Relaxed structures from a DFT study of the aqueous oxidation of the Si-Si bond of Si(SiH3)(OH)2-SiH3 (a cluster model of silicon) by HO2⁻; 2 further explicit waters, multistep oxidation

They can include metastable forms and fragments. Learned potentials proposed many of the starting structures.

The reactants' complex (13 H, 6 O and 3 Si atoms, charge -1, singlet), relaxed in B3LYP-D4 in a continuum of water:
22
pbc="F F F"
O -0.133 0.791 1.934
Si -0.532 1.054 0.323
O -1.199 -0.252 -0.337
Si -1.981 2.923 0.368
Si 1.475 1.644 -0.798
O 0.085 -1.994 1.954
O -1.147 -2.29 1.257
O 0.342 -1.583 -1.987
O 1.831 -2.62 0.029
H 0.072 -0.157 2.11
H -1.234 -1.493 0.62
H -3.27 2.612 1.052
H -2.314 3.373 -1.015
H -1.379 4.092 1.071
H 2.07 2.896 -0.242
H 2.514 0.581 -0.671
H 1.267 1.882 -2.256
H 0.784 -2.269 1.29
H -0.201 -2.241 -2.445
H -0.299 -1.068 -1.399
H 1.32 -2.305 -0.765
H 1.929 -3.576 -0.093

The products' complex (13 H, 6 O and 3 Si atoms, charge -1, singlet), relaxed in B3LYP-D4 in a continuum of water:
22
pbc="F F F"
O 0.641 0.719 -0.322
Si -0.406 -0.474 -0.202
O 0.19 -1.926 -0.749
Si -1.047 -0.809 2.035
Si 1.545 -2.843 -0.859
O -1.77 -0.283 -1.132
O -2.801 2.248 -0.826
O 3.073 0.343 0.642
O -0.264 3.162 -0.438
H -2.215 0.596 -1.036
H -3.283 2.347 0.009
H -1.723 0.399 2.593
H 0.131 -1.081 2.911
H -1.99 -1.95 2.22
H 2.071 -3.165 0.492
H 1.194 -4.103 -1.557
H 2.602 -2.139 -1.629
H -1.922 2.685 -0.671
H 2.153 0.484 0.264
H 3.591 -0.007 -0.098
H 0.131 2.228 -0.408
H 0.097 3.569 -1.239

An intermediate (13 H, 6 O and 3 Si atoms, charge -1, singlet), relaxed in B3LYP-D4 in a continuum of water:
22
pbc="F F F"
O -1.265 -2.175 -0.042
Si -0.07 -0.864 0.094
O -0.944 -0.22 1.418
Si -0.464 -0.158 -2.141
Si 1.725 -2.303 0.637
O 0.992 0.649 0.192
O 1.555 0.856 1.529
O -2.078 2.313 1.025
O 0.244 3.191 -0.33
H -1.059 -2.837 -0.717
H -1.614 -0.828 1.763
H -1.854 0.376 -2.259
H -0.399 -1.333 -3.061
H 0.438 0.88 -2.718
H 1.616 -2.823 2.035
H 1.709 -3.518 -0.234
H 3.092 -1.721 0.507
H 0.754 0.797 2.087
H -1.724 1.411 1.192
H -1.354 2.746 0.524
H 0.149 3.306 -1.288
H 0.55 2.254 -0.212
